Calculated properties

* NiIr2 in Cm: DFT-r2SCAN resistivity times mean free path along worst axis 12.8 ×10⁻¹⁶ Ω m², spin polarisation of current 10 %
* Ga$_4$Zn$_5$ in #139: DFT-r2SCAN colour CIELAB (L*) 94, colour CIELAB (a*) 0.00, colour CIELAB (b*) -1, colour CIELAB (C*) 1